Computed values

Task: estimate the PBEsol ΔSCF on r2SCAN+rVV10 geometries result for an N atom (in C2H6N; bonded to 2 C, and to Ga of the surface) of the adsorbed product of the step SiMe3(NMe2) → SiMe3* + NMe2* on clean (110) surface of GaAs (adsorbate coverage of 0.74 per nm²) (remark: not checked against measurements; the product may have lower forms).
Answer: core-level N 1s binding-energy shift (relative to N bonded to 2 C and Si in gaseous SiMe3(NMe2)) -1.62 eV

Task: estimate the HSE06 on r2SCAN geometries result for an O atom (neighbours Ga at 1.96 Å (which has 5 O), In at 2.08 Å (4 O), Zn at 2.24 Å (5 O), In at 2.26 Å (6 O); 3.51 Å from the defect) at an O vacancy (charge +1; the missing O was bonded to 2 In and 1 Ga; nearest metals In at 2.0 Å, In at 2.1 Å, Ga at 2.3 Å, Ga at 3.5 Å and In at 3.8 Å) in amorphous InGaZnO4 generated with a cooling rate of 270 K/ps (remark: a learned potential made the glass; this form is never the stable one in HSE06).
Answer: net s spin on the atom (in its PAW sphere) 0.007 electrons and net p spin on the atom (in its PAW sphere) 0.083 electrons

Task: estimate the r2SCAN + Landauer transport result for Si substituting for Mo at the asymmetric 60° grain boundary (-9 3 4)/(-5 -1 20) in C11b MoSi2 (6.63 antisites per square nanometer, most stable of the structures examined) (remark: this method missed its lab check on pure metals' clean boundaries; includes any change in the boundary's own structure; a lower structure may exist; sensitive to the cell, as the crystal has few channels).
Answer: specific resistance added to the clean boundary's 9.3 fΩ m²

Q: What does r2SCAN+rVV10 give for the band of the Si-H stretch of SiH bonded to three Si (3 modes per cell) at the reacting site before the step Si-H* + SiMe3(NMe2) → Si-SiMe3* + HNMe2 on Si(110), with one H on each top Si atom (1.3 nm² cell)?
A: The harmonic wavenumber of the band's lowest mode is 2141 cm-1 and the harmonic wavenumber of the band's highest mode is 2147 cm-1.

Task: estimate the PBEsol on HSE06 geometries result for a vacancy of O in alpha-quartz SiO2 (P3221) (charge -1, spin 1/2, about C1 symmetry, nucleus: O with 2 Si at 1.60 to 1.62 Å, 3.74 Å from the atom with the most spin) (remark: a lower, rearranged state exists).
Answer: isotropic ¹⁷O hyperfine coupling a -10.6 MHz, axial ¹⁷O hyperfine coupling b (A∥ = a + 2b) -0.72 MHz, quadrupole coupling eQVzz/h of ¹⁷O -5.27 MHz and net spin on the atom (in its Voronoi cell) 0.018 electrons

Q: What does r2SCAN+rVV10 give for the ligand transfer O* + NbF5 → O-NbF4* + F*, which hands F to a top Hf atom (originally bonded to 5 O) on amorphous HfO2 with an unpassivated surface (surface unit cell of 1.19 nm²) (remark: a ligand has nearly transferred in the adsorbed state; one patch of a glass that a learned potential made)?
A: The zero-point correction to the activation barrier (from the adsorbed state) is -0.03 eV and the zero-point correction to the adsorption energy before reaction is 0.06 eV.

Task: estimate the transition-state theory on optB88-vdW//r2SCAN+rVV10 result for the reaction HfCp(NMe2)3 → C11H22HfN3* + H* (by C-H scission; HfCp(NMe2)3 = (cyclopentadienyl)tris(dimethylamido)hafnium) at a full inhibitor layer of (dimethylamino)trimethylsilane (bound by SiMe3(NMe2) → SiC5H14N* + ½ H2; 1.9 per nm²), less one molecule per cell, on clean Ru(0001) (lateral cell area 1.57 nm², under 10 Pa of gas) (remark: not checked against measurements; assumes that the H is carried off; with estimated vibrations).
Answer: log10 of the net rate per site in s⁻¹, ignoring competing reactions (150 °C) 4.1, log10 of the net rate per site in s⁻¹, ignoring competing reactions (250 °C) 4.1 and log10 of the net rate per site in s⁻¹, ignoring competing reactions (350 °C) 4.0

Task: estimate the LAK on r2SCAN geometries result for an O atom (of a hydroxyl; neighbours Ga at 2.08 Å (which has 5 O), Ga at 2.10 Å (5 O), Ga at 2.14 Å (5 O); H at 0.970 Å; 0.97 Å from the defect) at interstitial H (charge +1; as a hydroxyl; nearest metals Ga at 2.5 Å, Ga at 2.5 Å, Zn at 2.5 Å, Zn at 2.5 Å and Ga at 2.6 Å) in amorphous gallium-zinc oxide (5:1 Ga:Zn) (remark: such values missed their lab check; a learned potential made the glass; includes a lasting rearrangement of the glass).
Answer: quadrupole coupling C_Q of ¹⁷O -5.89 MHz and field-gradient asymmetry η 0.04

Q: What does harmonic transition-state theory on rev-vdW-DF2 give for the reaction Ir(MeCp)(chd)* → Ir(chd)* + (MeCp)* on Ir(111) precovered with 5.0 O per nm² (1.61 nm² cell, chd: 1,3-cyclohexadiene) (remark: this method missed its lab check on clean surfaces' barriers; the barrier may be too high, as the path starts above the reactants' lowest state; DFT didn't follow the whole path; may be too fast, as any rise to the separated fragments isn't counted)?
A: The log10 of the forward rate constant in s⁻¹ (200 °C) is 5.0, the log10 of the forward rate constant in s⁻¹ (300 °C) is 6.5 and the log10 of the forward rate constant in s⁻¹ (400 °C) is 7.6.

Task: estimate the r2SCAN+rVV10 result for a single Nb adatom on two layers of pseudomorphic Nb on Mo(110) (remark: functionals disagree on its spin; the added element's arrangement is assumed).
Answer: distance to the nearest Nb atom (at the easiest hop's saddle) 2.53 Å, height above the clean surface's outermost atom (at the easiest hop's saddle) 1.97 Å, Bader charge (at the easiest hop's saddle) 0.00 e and magnitude of its Hirshfeld spin moment (at the easiest hop's saddle) 1.67 μB

Q: What does HSE06 give for Ta at an interstitial site in monoclinic ScAl7N8 (Cm, #8) (chemically ordered alloy, elemental reservoirs (Δμi = 0 for all species)) (remark: a lower state may be missing; a hybrid suits this metal reservoir poorly; not checked against measurements)?
A: The formation energy with Fermi level at valence band top (charge 0) is 9.48 eV and the formation energy with Fermi level at valence band top (charge -2) is 18.58 eV.

Q: What does r2SCAN on HSE06 geometries give for an Al vacancy defect paired with a F-on-O substitution in sapphire (Al2O3) (charge -1, spin 1/2, about C1 symmetry, nucleus: Al with 6 O at 1.85 to 1.97 Å, 4.01 Å from the atom with the most spin) (remark: the isotropic part lacks core polarization)?
A: The isotropic ²⁷Al hyperfine coupling a is 5.05 MHz and the axial ²⁷Al hyperfine coupling b (A∥ = a + 2b) is 1.78 MHz.

Task: estimate the ωB97X-D3(BJ) result for the gas-phase ligand exchange TiBr4 + AlH3 → TiHBr3 + AlH2Br.
Answer: reaction entropy at 298 K and 1 bar 34.9 J/(mol K) and zero-point contribution to the reaction enthalpy 2.7 kJ/mol

Q: What does r2SCAN on HSE06 geometries give for a B-on-Si substitution in beta-Si3N4 (charge 0, spin 1/2, about Cs symmetry, nucleus: B with 4 N at 1.57 to 1.74 Å, part of the defect, 1.74 Å from the atom with the most spin)?
A: The quadrupole coupling eQVzz/h of ¹¹B is 1.18 MHz and the net spin on the atom (in its Voronoi cell) is -0.013 electrons.

Task: estimate the RPBE result for a Ti-on-Al substitution in tetragonal Al3Zr (I4/mmm, #139) (Al site (4c) in the ZrAl3-type structure) (remark: not checked against measurements; it's magnetic in only some functionals).
Answer: formation energy relative to that of Ti's most stable site (extreme Al-rich limit, where a native defect costs no energy) 3.30 eV, formation energy relative to that of Ti's most stable site (extreme Zr-rich limit, where a native defect costs no energy) 0.71 eV and formation energy relative to that of Ti's most stable site (chemical potentials midway between their two extremes) 1.67 eV

Task: estimate the HSE06 result for interstitial F (F_i) diffusion in diamond (C) (path: the lowest for long-range travel, charge +1) (remark: a change of spin could lower the barrier; the same calculation in r2SCAN missed its lab check).
Answer: lowest principal value of the saddle's elastic dipole less the ground state's orientation average (positive if it expands the crystal) -16.5 eV, middle principal value of the saddle's elastic dipole less the ground state's orientation average (positive if it expands the crystal) 11.7 eV and highest principal value of the saddle's elastic dipole less the ground state's orientation average (positive if it expands the crystal) 18.6 eV

Task: estimate the HSE06 result for LiSr2Ge3 (Fmmm) (r2SCAN structure, axes a < b < c).
Answer: ballistic conductance per area (across the (111) plane) 0.0859 ×10¹⁵ S/m²

Task: estimate the RPBE result for interstitial C (C_i) diffusion in cubic Ta (Im-3m, #229) (path: the lowest for long-range travel).
Answer: migration barrier 1.53 eV

Q: What does r2SCAN give for a Si-on-Zr substitution in t-ZrO2?
A: The unpaired electrons (charge +3) is 1, the unpaired electrons (charge +2) is 0.0 and the unpaired electrons (charge 0) is 0.0.

Q: What does r2SCAN give for an added nitrogen atom in amorphous Ta2N (gas-phase N2 in equilibrium with the half-filled most stable site, ideal-gas approximation, mean over simulation cells) (remark: not checked against measurements; a learned potential made the glass)?
A: The log10 of the gas pressure in bar (25 °C) is -73.5, the log10 of the gas pressure in bar (100 °C) is -56.9 and the log10 of the gas pressure in bar (400 °C) is -27.4.

Q: What does r2SCAN with semicore states give for an O atom (bonded to 1 In and 2 Ga at 1.82 to 2.14 Å) in amorphous In-Ga oxide (In:Ga = 1:1) (defect-free, quenched sample 3) (remark: such values missed their lab check; a learned potential made the glass)?
A: The quadrupole coupling C_Q of ¹⁷O is 5.56 MHz.

Q: What does ωB97M-V//ωB97X-D3(BJ) give for dissociative electron attachment to gas-phase CoF(CO) producing CoF⁻ and CO (remark: not checked against measurements)?
A: The thermochemical threshold energy at 0 K is 0.24 eV.

Q: What does HSE06 give for In on Mo's site in 2H-MoSe2 (P63/mmc) (remark: a charge may not be stable; not checked against measurements)?
A: The lowest stable charge is -2 e.

Q: What does B2GP-PLYP-D3(BJ)//ωB97X-D3(BJ) give for gaseous ReMe3 (name: trimethylrhenium) (remark: not checked against measurements)?
A: The adiabatic ionization energy is 6.50 eV, the adiabatic electron affinity is 0.51 eV and the anion vertical detachment energy is 1.16 eV.